Q: What does r²SCAN give for a neutral interstitial carbon atom (C<sub>i</sub>) in intermetallic SrIr<sub>2</sub>GaSn (P4/nmm) (30-atom cell, from the pure elements)?
A: The energy of formation is 2.03 eV.

Task: estimate the GGA-PBEsol result for intermetallic Co<sub>4</sub>Pd<sub>5</sub>Ni<sub>4</sub> (I4/m).
Answer: theoretical density 10.54 g cm⁻³, mean nearest-neighbour distance 2.477 Å, a 9.344 Å, lattice constant c 3.619 Å and average bond length from Pd to its 12 closest atoms 2.617 Å

Task: estimate the GGA-PBEsol result for intermetallic Mn<sub>2</sub>Fe<sub>2</sub>Co<sub>3</sub> (I4/mmm).
Answer: formation energy per atom 0.08 eV per atom

Task: estimate the GGA-PBEsol result for cadmium incorporated on the titanium sublattice (Cd<sub>Ti</sub>) in orthorhombic perovskite TiBaO<sub>3</sub> (8.33% Cd) (remark: doubtful: the moment doesn't fit the electron count, so bands are partly filled on this k-mesh).
Answer: net spin magnetic moment per cell 1.474 μB and largest atomic spin magnetic moment 0.068 μB

Q: What does WC give for InAsO4 (I41/amd)?
A: The effective mass of electrons is 0.22 m₀.

Q: What does r2SCAN+rVV10 give for the (110) intermetallic Mn<sub>2</sub>ZnGa surface (Fm-3m) (8.3 Å film)?
A: The net spin moment is 1.94 Bohr magnetons per atom.

Task: estimate the r²SCAN result for Mg<sub>6</sub>SSe<sub>5</sub> (C2/m).
Answer: computed energy band gap 2.55 eV

Q: What does HSEsol give for the (11-20) surface of Ru2Co (P-6m2) (4.0 Å film)?
A: The work function is 4.31 eV.

Q: What does vdW-DF give for intermetallic Ti<sub>4</sub>AgCu<sub>3</sub>Al<sub>4</sub> (Amm2)?
A: The DOS near E<sub>F</sub> (about ±0.4 eV) is 0.791 states/eV per atom, the spin polarisation of the electronic states near the Fermi level is -6.34 % and the largest atomic spin magnetic moment is 1.030 μB.

Task: estimate the r²SCAN result for the iron scandium germanide FeSc<sub>2</sub>Ge<sub>2</sub> (Immm).
Answer: net spin moment 0.32 Bohr magnetons per atom

Q: What does BEEF-vdW give for the (010) intermetallic Mg<sub>6</sub>InBi<sub>5</sub> surface (P-1) (19.6 Å film)?
A: The work function is 4.14 eV.

Q: What does GAM give for a (110) slab of iron silicide FeSi<sub>2</sub> (about 8 Å thick)?
A: The work function is 4.69 eV.

Q: What does v2-sregTM give for CsCl-type AlRu (remark: doubtful)?
A: The DOS near E<sub>F</sub> (about ±0.4 eV) is 0.709 states/eV per atom.

Task: estimate the HSEsol result for NiAs-type AlAs (P63/mmc).
Answer: DOS near E<sub>F</sub> (about ±0.4 eV) 0.149 states/eV per atom

Task: estimate the GGA-PBEsol result for a (101) slab of intermetallic TiHg (about 14 Å thick) (remark: doubtful).
Answer: a 2.980 Å, lattice constant b 5.017 Å, mean nearest-neighbour distance 2.850 Å and thickness t measured between outermost atomic centres 12.20 Å

Q: What does LDA give for the (100) surface of MgNiP (P4/nmm) (11.3 Å film)?
A: The work function is 4.42 eV.

Q: What does HSE give for lanthanum incorporated on the strontium sublattice (La<sub>Sr</sub>) in strontium calcium indium nitride Sr<sub>2</sub>CaInN (P4/mmm) (1 in 16) (remark: doubtful: it includes the strain energy of another functional's geometry)?
A: The substitution energy is -1.49 eV.

Q: What does GGA-PBEsol give for the (11-20) surface of rubidium erbium oxide RbErO<sub>2</sub> (R-3m) (5.2 Å film)?
A: The γ<sub>surf</sub> is 1.10 J/m^2.

Task: estimate the r²SCAN result for the (100) surface of lanthanum nickel germanide LaNiGe<sub>3</sub> (I4mm) (6.6 Å film).
Answer: γ<sub>surf</sub> 0.90 J/m^2

Q: What does r2SCAN+rVV10 give for iron incorporated on the cobalt sublattice (Fe<sub>Co</sub>) in strontium cobalt platinum oxide Sr<sub>3</sub>CoPtO<sub>6</sub> (R-3c) (1 in 4) (remark: doubtful: the run may have ended in a false, metastable or unconverged electronic or spin state)?
A: The largest atomic spin magnetic moment is 3.890 μB.

Task: estimate the LDA result for the (100) intermetallic RhPd<sub>2</sub>Cu<sub>5</sub> surface (I4/mmm) (9.5 Å film).
Answer: work function 5.22 eV

Task: estimate the r²SCAN result for zirconium incorporated on the titanium sublattice (Zr<sub>Ti</sub>) (next to 8 Ti) in intermetallic Ti<sub>5</sub>Nb<sub>2</sub>Au (I4/mmm) (1 in 20).
Answer: DOS near E<sub>F</sub> (about ±0.4 eV) 1.396 states/eV per atom

Task: estimate the r²SCAN result for RhCo8 (I4/mmm).
Answer: formation energy per atom -0.02 eV per atom

Q: What does r2SCAN+D3(BJ)-ATM give for titanium incorporated on the aluminum sublattice (Ti<sub>Al</sub>) (next to 1 As and 3 Sb) in Al<sub>4</sub>PAsSb<sub>2</sub> (P3m1) (1 in 36) (remark: doubtful: the run may have ended in a false, metastable or unconverged electronic or spin state)?
A: The substitution energy is 1.05 eV.

Q: What does r²SCAN give for chromium incorporated on the niobium sublattice (Cr<sub>Nb</sub>) in intermetallic Nb<sub>3</sub>Ir (Pm-3n) (1 in 24) (remark: doubtful)?
A: The substitution energy is 0.90 eV.

Q: What does r²SCAN give for Li substituting for Mo in A15 Mo3Pt (Pm-3n) (1 in 24)?
A: The a is 4.976 Å, the average distance from the impurity site to the 14 nearest atoms is 2.865 Å and the volume change per atom is -0.512 %.

Task: estimate the GGA-PBEsol result for neutral antisite scandium on the silver sublattice (Sc<sub>Ag</sub>) in intermetallic ScAgZn<sub>2</sub> (Fm-3m) (32-atom cell, from the pure elements).
Answer: energy of formation 0.26 eV

Task: estimate the HSE result for molybdenum incorporated on the tungsten sublattice (Mo<sub>W</sub>) in intermetallic Ta<sub>2</sub>W (C2/m) (1 in 12).
Answer: DOS near E<sub>F</sub> (about ±0.4 eV) 0.791 states/eV per atom

Task: estimate the HSE result for nitrogen incorporated on the oxygen sublattice (N<sub>O</sub>) (site 2 of 8) in hafnium titanium vanadium oxide HfTi<sub>2</sub>VO<sub>8</sub> (Cm) (1 in 32) (remark: doubtful: it includes the strain energy of another functional's geometry).
Answer: substitution energy 5.34 eV

Q: What does GGA-PBEsol give for the (101) surface of titanium ruthenium germanide Ti<sub>4</sub>Ru<sub>5</sub>Ge (P4/mmm) (6.0 Å film)?
A: The γ<sub>surf</sub> is 2.97 J/m^2.

Task: estimate the HSE result for Be<sub>4</sub>SbAsN<sub>6</sub> (Cm).
Answer: computed energy band gap 4.05 eV

Q: What does PET-OMat-S+D3(BJ) (machine-learned potential) give for neutral antisite tin on the silicon sublattice (Sn<sub>Si</sub>) (4-fold site) in Sn<sub>3</sub>GeSi<sub>2</sub>N<sub>8</sub> (R3m) (28-atom cell, from the pure elements)?
A: The energy of formation is 2.09 eV.